We ran DFT (r2SCAN) on NpOs2Si2 in I4/mmm, no. 139 (remark: doubtful) and found that its elastic modulus C44 is 82.53 GPa, its ν_VRH is 0.279, its longitudinal wave velocity of the polycrystalline aggregate is 4.708 km/s, its polycrystalline transverse sound velocity is 2.608 km/s and its θ_D from elastic constants is 337.2 K. We ran hybrid DFT (HSE06) on silicon ditelluride in P6_3/mmc, no. 194 (remark: doubtful: it includes the strain energy of another functional's geometry) and found that its ΔH_f is 0.32 eV atom⁻¹.